Calculated properties

## In2B2AsSb3 (space group No. 25)
PET-OMat-S (machine-learned potential) results
remark: doubtful: it relaxed to a cell whose proportions differ from the given one's by over 8%
shear modulus (Hill average): 12.87 GPa
Young's modulus (Hill average): 35.67 GPa
Poisson's ratio (Hill average): 0.386
Vickers hardness (empirical estimate): 1.943 GPa
longitudinal speed of sound in a polycrystal: 3.465 km/s
transverse speed of sound in a polycrystal: 1.494 km/s

## ZnCa5O6 (space group No. 164)
DFT (LDA) results
static dielectric constant: 18.2

## YLaO3 (space group No. 156)
DFT-PBE results
volume: 15.2 Å³/atom

## TaVO5 (space group Pmm2), +4.5% shear strain between [010] and [001]
GLLB-SC results
hole mass (harmonic mean over directions): 3.439 m_e

## Si2As3PO14 (space group No. 1)
HSE06+D3(BJ) results
calculated smallest direct gap: 4.671 eV

## ZrHf2S2Se4, 2D sheet, in-plane uniaxial ε = +0.75%, ⊥ shortest lattice translation
HSE06@PBE results
electron affinity: 4.59 eV

## Sr2ZnN2 (space group I4/mmm), +2% biaxial strain in the (100) plane
DFT-PBEsol results
energy relative to the unstrained cell: 7.634 meV/atom
mean in-plane stress, positive in tension: 3.288 GPa

## Ga6VNb (space group No. 12), applied [100]–[010] shear of +2.25%
DFT (LDA) results
density of states within about 0.2 eV of the Fermi level: 0.221 states/eV per atom
energy relative to the unstrained cell: 2.183 meV/atom
shear stress: 2.143 GPa

## SnHfZr2Te8, 2D sheet, -0.8% in-plane biaxial strain
DFT-PBE results
energy relative to the unstrained cell: 1.066 meV/atom
mean in-plane stress, positive in tension: -0.449 N/m

## Al2In4P3Sb3 (space group No. 8)
PET-OMat-S (machine-learned potential) results
volume: 29.0 Å³/atom

## Te (space group No. 221), pressurized to 3 GPa
DFT-r2SCAN results
density of states within about 0.2 eV of the Fermi level: 0.536 states/eV per atom

## NbLi7O6 (space group No. 146), (0001) biaxial strain, ε = +1%
DFT-PBEsol results
remark: doubtful
mean electron effective mass: 2.54 m_e

## B4N3As (space group No. 156)
PET-OMat-S (machine-learned potential) results
formation energy: -0.37 eV/atom

## ordered Hf0.5Zr0.5MoO4 (space group No. 21)
DFT-PBEsol results
density: 6.109 g/cm³
mean distance to the nearest neighbour: 2.020 Å
lattice constant a: 5.542 Å
lattice constant b: 10.44 Å
lattice constant c: 5.542 Å
mean distance from the Mo site to its 6 nearest neighbours: 2.027 Å

## PtIrSi2 (space group No. 31), applied [010]–[100] shear of +1.5%
DFT-PBEsol results
density of states within about 0.2 eV of the Fermi level: 0.130 states/eV per atom
energy relative to the unstrained cell: 0.886 meV/atom
shear stress: 1.308 GPa

## rock-salt CsCl, +2% biaxial (001) strain at constant perpendicular cell length
DFT-PBEsol results
energy relative to the unstrained cell: 3.254 meV/atom
mean in-plane stress, positive in tension: 0.670 GPa

## GaLiCl4 (space group No. 12)
r2SCAN+D3(BJ) results
calculated band gap: 3.77 eV

## MoHfN (space group No. 31), keeping the HfTiN lattice
DFT-PBEsol results
density of states at the Fermi level: 0.541 states/eV per atom

## ordered YTa0.5Nb0.5O4 (space group No. 115), (100) biaxial strain, ε = -1%
PET-MAD-S 1.6 (machine-learned potential) results
energy relative to the unstrained cell: 2.959 meV/atom
mean in-plane stress, positive in tension: -3.268 GPa

## Sn2AuCu3Ag2 (space group No. 6), (001) biaxial strain, ε = -1%
CHGNet 0.3.0 (machine-learned potential) results
remark: doubtful: it relaxed to a cell whose proportions differ from the given one's by over 8%
volume: 17.2 Å³/atom

## L12 FePd3
DFT-PBEsol results
remark: doubtful
net magnetic moment: 1.07 μB/atom
measured: saturation moment per atom 1 μB (Cu3Au type, approximate value)

## SnZrS4 (space group No. 115)
DFT (LDA) results
volume: 20.8 Å³/atom

## VO2 (space group Fd-3m)
DFT-HSE06 results
calculated band gap: 0.00 eV
measured: VO2 (monoclinic M1, P21/c): optical gap 0.6 eV (insulating phase)

## VRuO4 (space group No. 65), (001) biaxial strain, ε = +3%
vdW-DF-cx results
density of states within about 0.2 eV of the Fermi level: 0.517 states/eV per atom

## Ge2Al2Te5 (space group No. 164), (0001) biaxial strain, ε = +2.4%
rev-vdW-DF2 results
remark: doubtful
density of states within about 0.2 eV of the Fermi level: 0.104 states/eV per atom

## ordered Si1.5Sn0.5C (space group No. 156), pressurized to 2 GPa
rev-vdW-DF2 results
density of states within about 0.2 eV of the Fermi level: 0.292 states/eV per atom

## Ti4O5 (space group No. 87), pressurized to 3 GPa
rSCAN results
density of states within about 0.2 eV of the Fermi level: 0.425 states/eV per atom

## FeBi2ScO6 (space group No. 146), uniaxial strain ∥ [0001]: -1.2%
DFT-PBEsol results
calculated band gap: 0.82 eV

## ordered Cd0.5Hg0.5S0.5Se0.5 (space group No. 156), uniaxial strain ∥ [11-20]: +1.5%
DFT (LDA) results
remark: doubtful: the gap is so narrow that the bands may be crossed or inverted
calculated smallest direct gap: 0.028 eV

## Cu6PtPd (space group No. 225)
DFT-PBE results
lattice constant a: 7.447 Å
density: 10.98 g/cm³
mean distance to the nearest neighbour: 2.633 Å

## omega-Zr (space group P6/mmm)
DFT-r2SCAN results
density of states within about 0.2 eV of the Fermi level: 0.840 states/eV per atom
mean Fermi velocity: 3.715 10⁵ m/s

## YAlSe3 (space group P63/mmc)
DFT-PBEsol results
remark: doubtful: the gap is so narrow that the bands may be crossed or inverted
calculated smallest direct gap: 0.099 eV